| Crystal | System | Theory | Remark | log10[k(400 °C)/s⁻¹], starting from the first state of the path | log10[k(600 °C)/s⁻¹], starting from the first state of the path | log10[k(800 °C)/s⁻¹], starting from the first state of the path | log10[k(1000 °C)/s⁻¹], starting from the first state of the path |
|---|---|---|---|---|---|---|---|
| otherwise H-terminated Si(001)-(2×1) | reaction SiH2Cl* → SiH* + HCl(g) (elimination from an adsorbed fragment; the group's Cl leaves with one of its own H atoms) at the two atoms of one dimer (Si-SiH2Cl and Si-H), A = 2.36 nm² per surface cell | transition-state theory on RPBE//r2SCAN+rVV10 | not checked against measurements | -6.2 | -1.6 | 1.3 | 3.3 |